- trigonal ZnCdMg2S4 (space group P3m1, #156): PBE (remark: without LO-TO splitting) highest Γ-point phonon frequency 384 cm^-1
- tetragonal NiFeMn (space group I4mm, #107): MEAM (force field) (remark: without LO-TO splitting) highest Γ-point phonon frequency 245 cm^-1
- rhombohedral Ga3In2PAs4 (space group R3m, #160): PET-OMAD-S (machine-learned potential) (remark: without LO-TO splitting) highest Γ-point phonon frequency 348 cm^-1
- tetragonal AlGa2PAs2 (space group I-4m2, #119): PBEsol (remark: without LO-TO splitting) highest Γ-point phonon frequency 387 cm^-1
- orthorhombic NbTiSi4 (space group F222, #22): PET-OMAD-S (machine-learned potential) (remark: without LO-TO splitting) highest Γ-point phonon frequency 410 cm^-1
- MoCrC2 (space group P-3m1): PBEsol (remark: without LO-TO splitting) highest Γ-point phonon frequency 732 cm^-1
- monoclinic Ni3Sb4 (space group C2/m, #12): PET-OMat-S (machine-learned potential) (remark: without LO-TO splitting) highest Γ-point phonon frequency 212 cm^-1